When the reaction O-GaEt2* + H2O2 → O-GaEt(OOH)* + C2H6 (co-reactant's ligand exchange; following O-H* + GaEt3 → O-GaEt2* + C2H6; the grafted Ga is bonded to one O and one OH of the surface) on α-cristobalite SiO2(101) surface with 4.9 single silanol groups/nm² (1.63 nm² supercell) is calculated with r2SCAN+rVV10, the ε_HOMO of the starting slab relative to the vacuum level is -6.14 eV, the lowest unoccupied eigenvalue of the slab prior to the step (E_vac = 0) is -1.47 eV and the surface-normal dipole of the simulation cell at the TS minus that of the surface before reaction (positive outwards) is 0.21 e Å.